First-principles data

## ordered Ta$_{2.5}$Nb$_{0.5}$C$_2$ (P4/m, #83)
HSE results
mean atomic volume: 11.9 Å³/atom

## Ba2N2Br (C2/c)
BEEF-vdW results
calculated energy band gap: 0.00 eV

## FeRh$_2$In (R-3m, #166), +2% equibiaxial strain in (0001)
r²SCAN results
remark: not the ground state
electronic DOS in a window of about ±0.4 eV centered on the Fermi energy: 0.608 states/eV per atom
highest Γ-point phonon frequency of the simulation cell: 211.8 cm^-1
highest spin moment of any atom: 3.574 Bohr magnetons
E(ε) − E(0): 12.14 meV per atom
average in-plane stress (tensile positive): 6.354 GPa

## ordered Ti$_2$Se$_{0.5}$S$_{0.5}$ (P-6m2, #187)
r²SCAN results
remark: doubtful: the average over energy may be far from the value at the Fermi level itself, and can even change the other way
electronic DOS in a window of about ±0.2 eV centered on the Fermi energy: 0.633 states/eV per atom

## ordered Ge$_{0.25}$Si$_{0.75}$C (P-4m2, #115), [001] axis strained uniaxially by -3%
HSE results
calculated energy band gap: 2.14 eV

## Ti$_6$PtTe$_2$ (P-62m, #189)
GGA-PBEsol results
remark: without LO-TO splitting
ω$_{max}$(Γ): 308 cm^-1

## Ti$_4$CN$_3$ (I4/mmm, #139), with the lattice vectors of Zr$_4$CN$_3$
HSE results
electronic DOS in a window of about ±0.2 eV centered on the Fermi energy: 0.289 states/eV per atom

## Mg$_2$AlBiO$_6$ (R3, #146)
SevenNet-l3i5 (machine-learned potential) results
E$_{form}$: -2.10 eV/atom